Simulation summary

1. V₂Cu in Fmmm, +0.8% biaxial strain in the (001) plane: MACE-MPA-0 (machine-learned potential) total energy per atom referenced to zero strain 1.236 meV/atom, mean in-plane stress (negative in compression) 1.895 GPa
2. cadmium germanium phosphide chalcopyrite, +4.5% biaxial strain in the (001) plane: DFT-LDA total energy per atom referenced to zero strain 25.00 meV/atom, mean in-plane stress (negative in compression) 3.874 GPa
3. silica (SiO₂) in P2₁2₁2₁, +0.5% biaxial strain in the (001) plane: MACE-MPA-0 (machine-learned potential) total energy per atom referenced to zero strain 0.128 meV/atom, mean in-plane stress (negative in compression) 0.255 GPa
4. Pb₂SeS in P4/mmm, +0.75% biaxial strain in the (001) plane: r2SCAN meta-GGA total energy per atom referenced to zero strain 1.326 meV/atom, mean in-plane stress (negative in compression) 1.033 GPa
5. PbTiAs₂O₈ in C2/m, +4.5% biaxial strain in the (010) plane, other dimensions held: GGA-PBEsol total energy per atom referenced to zero strain 18.29 meV/atom, mean in-plane stress (negative in compression) 4.628 GPa
6. Fe₂Ni₇ in P6̄2m, +2.4% biaxial strain in the (10-10) plane: EAM (force field) total energy per atom referenced to zero strain 10.68 meV/atom, mean in-plane stress (negative in compression) 5.979 GPa
7. tungsten trioxide (WO₃) in P4/nmm, +6.75% shear strain between [100] and [001]: r2SCAN meta-GGA total energy per atom referenced to zero strain 12.40 meV/atom, shear stress component 4.174 GPa
8. ScHI₂ in R3m, +3% shear strain between [1-100] and [0001]: PET-OMat-S+D3(BJ) (machine-learned potential) total energy per atom referenced to zero strain 0.336 meV/atom, shear stress component 0.160 GPa